Within r2SCAN+U, RbMgUCl6 (No. 163) is found to have a sizes of spin moments (with spin-orbit coupling, U) of 2.61 μB and a net spin moment (with spin-orbit coupling) of 2.90 μB per formula unit.

YZr2Co2 (No. 139) was studied in DFT-r2SCAN, where its mean Bader basin volume (Y) equals 17.1 Å³, its mean Bader basin volume (Zr) equals 17.0 Å³ and its mean Bader basin volume (Co) equals 23.3 Å³.

YbMgTl2 (No. 225) was studied in DFT-r2SCAN, where its plasma frequency equals 4.32 eV, its rms Fermi velocity equals 7.64 ×10⁵ m/s and its resistivity times mean free path equals 21.6 ×10⁻¹⁶ Ω m².

AuSbTe (No. 15) was studied in r2SCAN + SOC, where its r2SCAN gap with the coupling equals 0.21 eV.